First-principles data

PBEsol + Kubo-Greenwood gives amorphous-phase Ru80O20 (prepared by melt quenching, static atoms) (remark: the same calculation in r2SCAN missed its lab check on glasses; a learned potential made the glass) a residual electrical resistivity ρ_res of 122 μΩ cm.
r²SCAN + Kubo-Greenwood on PBEsol geometries gives random substitution of aluminum by calcium in Al2Ca in Fd-3m (concentration 9% on the aluminum sublattice, 5.9 per 100 sites overall, frozen ions, orientationally averaged) (remark: not checked against measurements) a residual (zero-temperature) resistivity of 76.1 μΩ cm and a residual electrical resistivity normalized by defect concentration of 13 μΩ cm per % of sites.
LDA + Kubo-Greenwood on PBEsol geometries gives random substitution of titanium by silicon in TiN in Fm-3m (concentration 12% on the titanium sublattice, 5.8 per 100 sites overall, frozen ions, orientationally averaged) (remark: not checked against measurements) a residual (zero-temperature) resistivity of 56.1 μΩ cm and a residual electrical resistivity normalized by defect concentration of 9.7 μΩ cm per % of sites.
LDA + Kubo-Greenwood on PBEsol geometries predicts that a random distribution of interstitial carbon in CuAl2 in I4/mcm (defect-to-lattice-site ratio 2.9:100, frozen ions, orientationally averaged) (remark: not checked against measurements) has a residual (zero-temperature) resistivity of 24.8 μΩ cm and a residual electrical resistivity normalized by defect concentration of 8.7 μΩ cm per % of sites.